Computed values

the transition state for diffusion of O into the stepped Rh(211) surface, the most weakly bound atom of an adsorbed layer of 9.9 O atoms/nm² (7 per cell), with the others left on the surface, between its most stable site up to 2.15 Å deep and that 2.15 to 4.3 Å deep by rev-vdW-DF2 (remark: a whole plane shifted sideways, so it may depend on the slab's size) => vibrational wavenumber of O in the frozen host (lower of two modes normal to the path) 606 cm-1, higher of the two O vibrational frequencies perpendicular to the path (host atoms fixed) 635 cm-1
adatom of oxygen on the Ti5Si3(0001) surface terminated by a mixed silicon–titanium layer, most favorable site of the most weakly adsorbed atom at a surface coverage of 10.4 O atoms per nm² (5 per supercell), the rest left on the surface by rev-vdW-DF2 (remark: metastable, as a structure with one of the layer's atoms under the surface lies lower) => lowest of the three vibrational frequencies of O (host atoms fixed) 425 cm-1, middle of the three vibrational frequencies of O (host atoms fixed) 475 cm-1, wavenumber ν̃ of the highest of three localised oxygen vibrations in a static lattice 626 cm-1
O(ads) on the Al-terminated (100) face of NiAl, most favorable site of the most weakly adsorbed atom at a surface coverage of 10.6 O atoms per nm² (7 per supercell), the rest left on the surface by rev-vdW-DF2 (remark: the layer reconstructs the surface, and other reconstructions may be lower; metastable, as a structure with a displaced host atom lies lower) => lowest of the three vibrational frequencies of O (host atoms fixed) 279 cm-1, middle of the three vibrational frequencies of O (host atoms fixed) 470 cm-1, wavenumber ν̃ of the highest of three localised oxygen vibrations in a static lattice 562 cm-1
transition state for diffusion of O into the N-terminated ε-TaN(10-11) surface, 8 O adatoms per cell (9.5 per nm²), the least tightly bound one between its lowest-energy adsorbed and absorbed (up to 2.15 Å deep) states, the rest staying on the surface by rev-vdW-DF2 (remark: the layer reconstructs the surface, and other reconstructions may be lower; the highest saddle may be that of a move along the surface; the saddle leads to a state with a displaced host atom) => vibrational wavenumber of O in the frozen host (lower of two modes normal to the path) 203 cm-1, higher of the two O vibrational frequencies perpendicular to the path (host atoms fixed) 854 cm-1
adatom of oxygen on the CoSi2(110) surface terminated by a mixed cobalt–silicon layer, most favorable site of the most weakly adsorbed atom at a surface coverage of 9.9 O atoms per nm² (8 per supercell), the rest left on the surface by rev-vdW-DF2 => lowest of the three vibrational frequencies of O (host atoms fixed) 214 cm-1, middle of the three vibrational frequencies of O (host atoms fixed) 610 cm-1, wavenumber ν̃ of the highest of three localised oxygen vibrations in a static lattice 623 cm-1